First-principles data

LDA gives layered hexagonal phase of GaN with an indium cation fraction of 33.3%, constrained to stay flat (Ga<sub>32</sub>In<sub>16</sub>N<sub>48</sub> SQS supercell, one configuration, coherent with wurtzite (0001) at +1% biaxial strain) (remark: the same calculation in HSE06 missed its lab check) a computed band gap (counting any defect levels) of 1.30 eV.
HSE06 on r2SCAN+rVV10 geometries gives polar orthorhombic (Pca21) ZrO2 ((111) film at +3% biaxial strain) (remark: not checked against measurements) a computed band gap of 5.50 eV.
HSE06 on r2SCAN+rVV10 geometries gives rock salt Al0.75Sc0.25N with In on 4.17% of the cation sites (stress-free, one quasi-random Al34Sc12In2N48 cell) (remark: this method missed its lab check) a computed band gap (counting any defect levels) of 3.09 eV.
HSE06 gives HfO<sub>2</sub> (polar orthorhombic, Pca2_1) co-doped with Gd on 6.25% and Ce on 3.12% of cation sites, with charge-compensating vacancies on 1.56% of the O sublattice (fully relaxed, single Hf<sub>29</sub>Gd<sub>2</sub>CeO<sub>63</sub> SQS) (remark: not checked against measurements; 4f levels left out) a computed band gap (counting any defect levels) of 3.75 eV.
HSE06 on r2SCAN+rVV10 geometries predicts that Y/Ge co-doped ZrO<sub>2</sub> (6.25/3.12 cat.%, antipolar o-phase, Pbca) with 1.56% of its O sites vacant for charge balance (fully relaxed, single Zr<sub>29</sub>Y<sub>2</sub>GeO<sub>63</sub> SQS) (remark: not checked against measurements) has a computed band gap (counting any defect levels) of 5.21 eV.
PBEsol predicts that perovskite-phase SrTiO<sub>3</sub> with La occupying 1 of the Sr sites and Al occupying 1 of the Ti sites in 4 formula units (film orientation: (001), biaxial strain: -2%, space group: P2, configuration: lowest in energy found) (remark: not checked against measurements; for one orientation of the dopants) has a computed band gap of 2.09 eV.
LDA gives tetragonal (P42/nmc) HfO2 with Y on 6.25% of the cation sites and compensating vacancies on 1.56% of the O sites (clamped to the polar phase's (001) plane at -3% biaxial strain, in its own lowest orientation, one quasi-random Hf30Y2O63 cell) (remark: not checked against measurements) a computed band gap (counting any defect levels) of 4.12 eV.
HSE06 on r2SCAN+rVV10 geometries predicts that anatase TiO2 ((112) film at +3% biaxial strain, space group C2/c) (remark: not checked against measurements) has a computed band gap of 3.63 eV.
PBEsol gives NaCl-type Zn<sub>0.67</sub>Mg<sub>0.33</sub>O with Be substituting 8.33% of the cations (fully relaxed, single Zn<sub>28</sub>Mg<sub>16</sub>Be<sub>4</sub>O<sub>48</sub> SQS) (remark: the same calculation in HSE06 missed its lab check) a computed band gap (counting any defect levels) of 1.70 eV.
r²SCAN predicts that ZrO<sub>2</sub> (polar orthorhombic, Pca2_1) co-doped with Al on 3.12% and Ga on 3.12% of cation sites, with charge-compensating vacancies on 1.56% of the O sublattice (fully relaxed, single Zr<sub>30</sub>AlGaO<sub>63</sub> SQS) (remark: not checked against measurements) has a computed band gap (counting any defect levels) of 4.04 eV.
HSE06 on r2SCAN+rVV10 geometries gives Lu-doped wurtzite AlN with Lu on 16.7% of cation sites ((0001)-oriented film at -3% biaxial strain, single Al<sub>40</sub>Lu<sub>8</sub>N<sub>48</sub> special quasirandom structure, lowest unconstrained polarization-switching path found for 48 formula units) a computed band gap (at the transition state) of 4.45 eV.
HSE06 on r2SCAN+rVV10 geometries gives polar orthorhombic (Pca21) Hf<sub>0.5</sub>Zr<sub>0.5</sub>O<sub>2</sub> with La on 12.5% of the cation sites and F on 6.25% of the anion sites (fully relaxed, single Hf<sub>14</sub>Zr<sub>14</sub>La<sub>4</sub>O<sub>60</sub>F<sub>4</sub> SQS) (remark: not checked against measurements) a computed band gap (counting any defect levels) of 5.59 eV.
HSE06 on r2SCAN+rVV10 geometries gives ZrO<sub>2</sub>:Si (Pca2₁, Si on 6.25% of cation sites) ((111)-oriented film at -1% biaxial strain, single Zr<sub>30</sub>Si<sub>2</sub>O<sub>64</sub> special quasirandom structure, lowest unconstrained polarization-switching path found for 32 formula units) a computed band gap (at the transition state) of 5.54 eV.
HSE06 on r2SCAN+rVV10 geometries predicts that beryllium-doped tetragonal Hf<sub>0.5</sub>Zr<sub>0.5</sub>O<sub>2</sub> (space group P42/nmc) with Be on 3.12% of its cation sites and compensating vacancies on 1.56% of its O sites (lattice-matched to the polar phase's (001) plane under -2% biaxial strain, own minimum-energy orientation, cation disorder from a single Zr<sub>16</sub>Hf<sub>15</sub>BeO<sub>63</sub> SQS) (remark: not checked against measurements) has a computed band gap (counting any defect levels) of 5.75 eV.
HSE06 gives tetragonal (P42/nmc) HfO2 with Zr on 50% of the cation sites, with the dopants filling adjacent cation planes in turn, normal to the polar phase's a axis (stress-free, Hf16Zr16O64 cell) a computed band gap (counting any defect levels) of 5.90 eV.
HSE06 on r2SCAN+rVV10 geometries gives HfO<sub>2</sub> (polar orthorhombic, Pca2_1) co-doped with Y on 12.5% and Si on 6.25% of cation sites, with charge-compensating vacancies on 3.12% of the O sublattice (unstressed, one Hf<sub>26</sub>Y<sub>4</sub>Si<sub>2</sub>O<sub>62</sub> SQS, uniform polarization inversion, SA-type oxygen displacement across the cation planes, Pbcm structure on the path) (remark: the polar phase is strongly distorted) a computed band gap (at the transition state) of 5.17 eV.
HSE06 on r2SCAN+rVV10 geometries gives wurtzite-type AlN with calcium substituted on 4.17% and hafnium on 4.17% of the cation sites (0 GPa, one Al<sub>44</sub>Ca<sub>2</sub>Hf<sub>2</sub>N<sub>48</sub> quasirandom supercell, lowest of the unconstrained ferroelectric switching paths found, 48 formula units) a computed band gap (at the transition state) of 4.49 eV.
HSE06 on r2SCAN+rVV10 geometries gives an (010)-oriented 180° domain boundary in polar orthorhombic Hf<sub>0.5</sub>Zr<sub>0.5</sub>O<sub>2</sub>, space group Pca2_1 (with the tetragonal pattern reversed and the polar layers shifted by half a cell, cations ordered in planes that alternate along c, at -2% biaxial strain across the polar axis) (remark: not checked against measurements) a computed band gap (of a single domain, on the supercell's k-mesh) of 5.64 eV, a computed band gap (with the walls, on the supercell's k-mesh) of 4.96 eV, a valence band maximum relative to that of a single domain of 0.51 eV and an E<sub>c</sub> − E<sub>c</sub>(single domain) of -0.18 eV.
r2SCAN+rVV10 gives tetragonal (P42/nmc) ZrO2 with Sc on 6.25% of the cation sites and compensating vacancies on 1.56% of the O sites (clamped to the polar phase's (111) plane at +2% biaxial strain, in its own lowest orientation, one quasi-random Zr30Sc2O63 cell) (remark: not checked against measurements; the tetragonal cell is distorted, and is tetragonal only on average) a computed band gap (counting any defect levels) of 4.28 eV.
HSE06 predicts that ZrO<sub>2</sub> (polar orthorhombic, Pca2_1) co-doped with Al on 3.12% and Y on 3.12% of cation sites, with charge-compensating vacancies on 1.56% of the O sublattice (fully relaxed, single Zr<sub>30</sub>AlYO<sub>63</sub> SQS) (remark: not checked against measurements) has a computed band gap (counting any defect levels) of 5.27 eV.
r2SCAN+rVV10 gives La-doped wurtzite AlN with La on 33.3% of cation sites ((0001) film, biaxial strain ε = -2%, one quasi-random cation arrangement in an Al<sub>32</sub>La<sub>16</sub>N<sub>48</sub> cell) (remark: the same calculation in HSE06 missed its lab check) a computed band gap (counting any defect levels) of 2.24 eV.
HSE06 predicts that tetragonal Hf<sub>0.5</sub>Zr<sub>0.5</sub>O<sub>2</sub> in P42/nmc with Gd at 12.5% and Ce at 6.25% of the cation sites and O vacancies at 3.12% of the O sites for charge neutrality (fully relaxed, single Hf<sub>13</sub>Zr<sub>13</sub>Gd<sub>4</sub>Ce<sub>2</sub>O<sub>62</sub> SQS) (remark: not checked against measurements; the tetragonal cell is distorted, and is tetragonal only on average; nearer to cubic than to tetragonal; 4f levels left out) has a computed band gap (counting any defect levels) of 3.93 eV.
PBEsol predicts that polar orthorhombic (Pca21) Hf0.5Zr0.5O2 with Ce on 6.25% of the cation sites (clamped to the polar phase's (001) plane at -1% biaxial strain, in its own lowest orientation, one quasi-random Hf15Zr15Ce2O64 cell) (remark: not checked against measurements) has a computed band gap (counting any defect levels) of 2.14 eV.
HSE06 on r2SCAN+rVV10 geometries gives h-BN-like layered hexagonal AlN (layers held flat) (at its own relaxed lattice constants) (remark: this method missed its lab check) a computed band gap of 4.77 eV.
HSE06 gives cation-deficient wurtzite Zn<sub>0.67</sub>Mg<sub>0.33</sub>O with 2.08% of cation sites vacant to compensate Sc on 4.17% of cation sites (fully relaxed, single Zn<sub>29</sub>Mg<sub>16</sub>Sc<sub>2</sub>O<sub>48</sub> SQS) (remark: this method missed its lab check) a computed band gap (counting any defect levels) of 3.00 eV.
PBEsol gives m-phase HfO<sub>2</sub> with P21/c symmetry (at its own relaxed lattice constants) a computed band gap of 3.97 eV.
LDA gives antipolar Pbca-ZrO<sub>2</sub> with 6.25% of the host cations replaced by yttrium and 1.56% of the oxygen sites left vacant to compensate (lattice-matched to the polar phase's (111) plane under +3% biaxial strain, own minimum-energy orientation, cation disorder from a single Zr<sub>30</sub>Y<sub>2</sub>O<sub>63</sub> SQS) (remark: not checked against measurements) a computed band gap (counting any defect levels) of 3.58 eV.
PBEsol gives baddeleyite-type (P21/c) HfO<sub>2</sub> with Sc substituting 6.25% of the cations, dopant-compensating vacancies on 1.56% of the O sites and additional uncompensated vacancies on 1.56% of the O sites (fully relaxed, single Hf<sub>30</sub>Sc<sub>2</sub>O<sub>62</sub> SQS) (remark: not checked against measurements) a computed band gap (counting any defect levels) of 1.70 eV.
LDA gives antipolar Pbca-Hf<sub>0.5</sub>Zr<sub>0.5</sub>O<sub>2</sub> with 18.8% of the host cations replaced by erbium and 4.69% of the oxygen sites left vacant to compensate (fully relaxed, single Hf<sub>13</sub>Zr<sub>13</sub>Er<sub>6</sub>O<sub>61</sub> SQS) (remark: not checked against measurements; the antipolar phase is strongly distorted; a more distorted form of the stress-free antipolar phase is lower; 4f levels left out) a computed band gap (counting any defect levels) of 3.73 eV.
HSE06 on r2SCAN+rVV10 geometries gives an anti-aligned SnSe<sub>2</sub> bilayer in the AbC AcB registry (out-of-plane pressure of 2 GPa, stacking labeled bottom to top, anions in uppercase) (remark: not checked against measurements) a computed band gap of 1.31 eV.
HSE06 on r2SCAN+rVV10 geometries gives Y-doped wurtzite Al<sub>0.67</sub>Sc<sub>0.33</sub>N with Y on 8.33% of cation sites (fully relaxed, single Al<sub>28</sub>Sc<sub>16</sub>Y<sub>4</sub>N<sub>48</sub> SQS) (remark: this method missed its lab check) a computed band gap (counting any defect levels) of 4.33 eV.
HSE06 on r2SCAN+rVV10 geometries predicts that a 3-layer stack of GaSe in AbbA BccB CbbC stacking (bottom-up stacking notation, uppercase anions) (remark: not checked against measurements) has a computed band gap of 2.25 eV.